First-principles data

Formula  Space group  measured  Method  Result
KSrSiTe3  C2/m, No. 12  -  r2SCAN meta-GGA  density 3.82 g/cm³; energy above competing phases -12 meV/atom; cohesive energy 3.47 eV/atom
needle-like strontium hafnium selenide  -  -  r²SCAN+rVV10  density 6.56 g/cm³; energy above competing phases 3 meV/atom; cohesive energy 5.23 eV/atom
K2SrCu4O8  Immm, No. 71  -  r2SCAN meta-GGA  density 3.97 g/cm³; energy above competing phases 53 meV/atom; cohesive energy 4.04 eV/atom
NaLi11CuAu5Sn6  P3m1  -  r²SCAN+rVV10  density 7.62 g/cm³; cohesive energy 3.09 eV/atom; states at Fermi level 0.269 per eV per atom
Sr5V3O13  P-6  -  r²SCAN+U  density 4.05 g/cm³; energy above competing phases 6 meV/atom
Ac2GaN3  C2/c  -  r2SCAN meta-GGA  density 9.21 g/cm³; energy above competing phases -71 meV/atom; cohesive energy 5.19 eV/atom
CsTi3W6Si18N36  P-6m2, No. 187  -  r2SCAN meta-GGA  density 4.64 g/cm³; energy above competing phases 64 meV/atom; cohesive energy 6.13 eV/atom; states at Fermi level 0.12 per eV per atom
Hf(CN2)2  Pbcn  -  r2SCAN meta-GGA  density 3.80 g/cm³; energy above competing phases 27 meV/atom; cohesive energy 6.46 eV/atom
TlInBr3  P21/c  -  r²SCAN+rVV10  density 5.32 g/cm³; energy above competing phases 46 meV/atom; cohesive energy 2.80 eV/atom
ZrPtIn  P-62c, No. 190  -  r2SCAN meta-GGA  density 11.38 g/cm³; energy above competing phases -28 meV/atom; cohesive energy 5.52 eV/atom; states at Fermi level 0.35 per eV per atom
MnCo5Pt4  C2, No. 5  -  r2SCAN meta-GGA  density 14.25 g/cm³; energy above competing phases 60 meV/atom; cohesive energy 5.16 eV/atom; states at Fermi level 0.53 per eV per atom
ordered Mg0.4Cd0.6Te0.2S0.8  I-4m2, No. 119  -  r²SCAN+rVV10  density 4.16 g/cm³; energy above competing phases 51 meV/atom; cohesive energy 3.29 eV/atom
LiGdCu8Sb6F48  Fm-3m, No. 225  -  r2SCAN meta-GGA  density 3.66 g/cm³; energy above competing phases 88 meV/atom; cohesive energy 3.77 eV/atom
BN  Fmm2  BN (cubic, F-43m): density = 3.48 g/cm³ (theoretical full density)  r²SCAN+D4  density 2.29 g/cm³; energy above competing phases -1225 meV/atom
Hf2Nb3AlGeSi2  Pnma, No. 62  -  r2SCAN meta-GGA  density 8.59 g/cm³; energy above competing phases 28 meV/atom; cohesive energy 6.14 eV/atom; states at Fermi level 0.25 per eV per atom
InBO2  P41, No. 76  -  r2SCAN meta-GGA  density 4.30 g/cm³; energy above competing phases 76 meV/atom; cohesive energy 5.50 eV/atom